With PBEsol (partly with r2SCAN force constants) + T-matrix and Boltzmann transport, we obtain for the Mg_In defect in zinc indium gallium oxide (ZnInGaO₄) [R3m, rhombohedral] (ordered structure, charge state +1, phonon-carrier scattering neglected, defect concentration 1×10²⁰ cm⁻³, directionally averaged) (remark: the same calculation in r2SCAN missed its lab check on dopants that give free carriers; the real, disordered material conducts heat much less well) a lattice thermal conductivity at 300 K with defect scattering from the mass difference only of 21.6 W/m·K.

Calculations on the BF₃/NiSi(010) adsorption system, bare substrate, Pnma axes with b < a and b < c (coverage 0.89 × 10¹⁴ cm⁻², molecular state) with r2SCAN+rVV10 (remark: not checked against measurements; the thin slab distorts; the surface is metastable, as it has a lower form; at best metastable, as a reacted form is lower in r2SCAN+rVV10) yield an E_ads (negative for stable adsorption) of -0.28 eV.

With PBE0-D3(BJ)//ωB97X-D3(BJ), we obtain for the gas-phase dissociation In(dmae) → In + dmae (dmae: 2-dimethylaminoethoxo) (remark: not checked against measurements) a 0 K bond dissociation energy of 3.58 eV.

With HSE06 ΔSCF on r2SCAN+rVV10 geometries, we obtain for a surface Hf atom (bonded to 7 O; 2.2 Å below the surface's top heavy atom; one of 2 alike) of clean amorphous HfO₂ surface (remark: its lab check passed, but had no case like this; one small patch, and a learned potential made the glass; its calibration, in a metal, may not carry over; less sure for a transition metal in a compound) a Hf 4f7/2 core ionization energy (vacuum-level reference, calibrated using one measured peak) of 22.03 eV.

With r2SCAN+rVV10, we obtain for the reaction InCl(g) → InCl* (adsorption of a growth species) on clean GaP(110) surface (A_cell = 1.25 nm²) (remark: not checked against measurements) an adsorption energy (negative if bound) of -1.27 eV.

Calculations on atomic S adsorbed on bare C54-TiSi2(001) (θ = 0.64 nm⁻²) with r2SCAN+rVV10 (remark: the thin slab distorts; the surface is metastable, as it has a lower form) yield a min. d(S–Ti), adsorbate S to surface Ti of 2.73 angstrom and a min. d(S–Si), adsorbate S to surface Si of 2.23 angstrom.

Calculations on an O atom (bonded to 2 Hf at 2.06 to 2.21 Å and 2 Zr at 2.22 to 2.66 Å; 2.1 Å from the defect's centre; 4.0 Å into the orthorhombic Hf0.5Zr0.5O2 from the electrode's outer plane that the polarization points away from) at an O vacancy (3.9 Å into the orthorhombic Hf0.5Zr0.5O2 from the electrode's outer plane that the polarization points away from) in a stack of orthorhombic Hf0.5Zr0.5O2 between W(001) electrodes with 6.0 more O per nm² with r2SCAN ΔSCF (remark: atoms' shifts narrowly missed their lab check; one small model of the interface; the stack has a lower, rebuilt form; includes a wider rearrangement of the stack; the oxide's binding energies are probably too high) yield an O 1s BE (vs. EF, calibrated to one measured line) of 530.88 eV.

Calculations on fluorine interstitial (F_i) in a-In-Ga-Zn-O with In:Ga:Zn = 2:1:2 (site where it relaxes to a fluoride ion in the -1 charge state, F coordinated to Zn (1.97 Å) and In (2.32 Å), Fermi level at the CBM, relative to ½F₂) with DD-PBE0 (remark: a learned potential made the glass; not checked against measurements; one site in one model) yield a charged-state formation energy (q = -1) of -3.30 eV.

With optB88-vdW//rev-vdW-DF2, we obtain for the loss of one H atom from adsorbed CHC to the Co/Si-terminated CoSi₂(110) surface, leaving C2* and H* (remark: the same calculation in rev-vdW-DF2 missed its lab check) an energy barrier for the surface reaction from the adsorbed initial state of 1.31 eV.

With HSE06 on r2SCAN geometries, we obtain for an O atom (bonded to 3 In and 1 Ga at 1.99 to 2.36 Å) in amorphous In-Ga-Zn oxide (In:Ga:Zn = 3:1:2) (defect-free, quenched sample 6) (remark: such values missed their lab check; a learned potential made the glass) a C_Q (e²qQ/h) of ¹⁷O of -3.43 MHz.

With PBEsol (partly with r2SCAN force constants) + Boltzmann transport (3- and 4-phonon and isotope scattering), we obtain for B4 ZnO (averaged over crystallographic directions) (remark: not checked against measurements) a thermal conductivity (lattice part, 200 K) of 80.1 W/m·K, a thermal conductivity (lattice part, 300 K) of 46.4 W/m·K, a thermal conductivity (lattice part, 400 K) of 31.9 W/m·K and a thermal conductivity (lattice part, 600 K) of 18.7 W/m·K. As measured, it has a thermal conductivity of 60 W/(m K) (wurtzite, 300 K).

With rev-vdW-DF2//r2SCAN+rVV10, we obtain for the etch step (*O)3SiF + CF2(g) → (*O)2SiF-CF2-*O (CF2 inserting into the Si-O back bond) on (101) surface of α-cristobalite SiO₂ with 4.9 fluorine atoms per square nanometer (A_cell = 1.63 nm²) (remark: r2SCAN+rVV10 missed its lab check on barriers) a reaction barrier measured from the adsorbed initial state of 0.48 eV, an E(TS) − E(separated reactants) of 0.29 eV, a backward barrier of 0.94 eV and an overall activation barrier ΔE‡ (largest uphill difference between any state and a subsequent one) of 0.48 eV.

With optB88-vdW//r2SCAN+rVV10, we obtain for the reaction O-[C5H13O2Si]* + MoCl5 → O-MoCl4* + [C5H13O2Si]Cl at a full inhibitor layer of trimethoxy(propyl)silane (bound by Si(nPr)(OMe)3 + H* → SiC5H13O2* + CH4O; 2.0 per nm²) on amorphous TiO₂ with 4.1 OH per 100 Å² of surface (in-plane cell area 1.46 nm²) (remark: not checked against measurements; an unconfirmed saddle; one patch of a glass that a learned potential made) an apparent barrier (transition state vs. separated reactants) of 0.55 eV and an energy barrier with respect to the adsorbed state of 1.52 eV.

Calculations on CCHCH₂CCCH₂CH₂CO* → CCHCHCCCH₂CH₂CO* + H* on Ir(211) with harmonic transition-state theory on r2SCAN+rVV10//rev-vdW-DF2 (remark: the same calculation in rev-vdW-DF2 missed its lab check on barriers) yield a log10(kf/s⁻¹) at 200 °C of 7.4, a log10(kf/s⁻¹) at 300 °C of 8.4, a log10(kf/s⁻¹) at 400 °C of 9.1 and a log10 of the site-normalized backward rate constant in s⁻¹ at unit coverages, 300 °C of 1.6.

Calculations on zinc- and tungsten-codoped wurtzite GaN, with 6.25% and 2.08% of cation sites occupied, respectively (stress-free, Ga₄₄Zn₃WN₄₈ SQS supercell, one configuration, monodomain) with r²SCAN (remark: not checked against measurements) yield an elastic modulus C11 of 345 GPa, an elastic modulus C12 of 131 GPa, an elastic modulus C13 of 94 GPa, an elastic modulus C33 of 369 GPa and an elastic modulus C44 of 91 GPa.

With GGA-PBEsol, we obtain for a 5-atom Pd cluster on the bare AlN(101̄0) surface (lowest-energy isomer identified, without surface reaction) (remark: the same calculation in r2SCAN+rVV10 missed its lab check; a larger cell may hold a lower, longer shape) an Eb = [n E_adatom/slab − E_cluster/slab − (n − 1) E_slab]/n of 0.53 eV, an energy to remove one atom from the cluster as an isolated adatom of 1.07 eV, a formation energy per metal atom (reference: bulk metal) of 0.85 eV, a cohesive energy per atom of the adsorbed cluster, including its bonding to the surface, vs. free atoms (positive = bound) of 3.59 eV and a binding energy relative to separate adsorbed clusters of 3 and 2 atoms (positive if bound) of 1.34 eV.